First-principles data

A surface Zn atom (bonded to 4 O; 1.3 Å below the adsorbate-free surface's top heavy atom; one of 2 alike) beside the adsorbed product of the step O-ZnEt* + N2O → O-Zn(OEt)* + N2 (earlier: ZnEt2 binds at O-H and loses Et as C2H6) on hydroxylated wurtzite ZnO(0001) with a bridging OH density of 5.6 × 10¹⁴ cm⁻² (coverage 0.92 per nm²) was studied in r2SCAN ΔSCF on r2SCAN+rVV10 geometries (remark: its lab check passed, but had no case like this; the slab has an unscreened polarization field; the slab's own field lowers the top's lines by roughly 0.2 eV against the substrate's; the product may have lower forms), where its ΔEB(Zn 2p3/2) relative to the substrate line equals 0.38 eV and its initial-state contribution to the Zn 2p3/2 core-level shift relative to the substrate peak equals 0.26 eV.